r²SCAN run on Fe2CoNiB4 in Pm, no. 6, Amm2 order finished: DOS within ~0.4 eV of E_F = 0.442 states/eV per atom, spin polarisation near the Fermi level = -0.37 %, max. atomic spin moment m_s = 1.417 μ_B
BEEF-vdW run on Ni5Cu2Al7 in Cmmm, no. 65 finished: DOS within ~0.4 eV of E_F = 0.312 states/eV per atom